Formula, Space group, Case, Functional, Result
Ge6Si5C3, Cm, +2% uniaxial strain along [001], r2SCAN, average DOS within approximately ±0.4 eV of the Fermi level 0.062 states/eV per atom; E(ε) − E(0) 3.438 meV atom⁻¹; stress along the uniaxial loading direction (positive for tension) 3.392 GPa
rhodium copper fluoride (RhCuF6), C2/m, "C2/m ordering, 100% unlike pairs", OFR2, average DOS within approximately ±0.4 eV of the Fermi level 0.511 states/eV per atom; spin polarization ratio near the Fermi energy -75.84 %; largest atomic spin magnetic moment 0.768 μ_B